Formula, Symmetry, System, Theory, Result
hexagonal Zn3Be4O7, #173, F atom occupying an O lattice site (F_O), the study of a defect in HSE06 (on r²SCAN's structures), "defect's acceptor level by HSE06, above the valence-band top 5.01 eV"
tetragonal MgBeSi2As4, #82, Ta atom occupying a Si lattice site (Ta_Si), the study of a defect in HSE06 (with r²SCAN's lattice and size correction), "defect's acceptor level by HSE06, above the valence-band top 1.51 eV; defect's deepest level by HSE06, from the nearer band edge 0.82 eV; Ta's donor level below the conduction-band bottom, by HSE06 0.95 eV"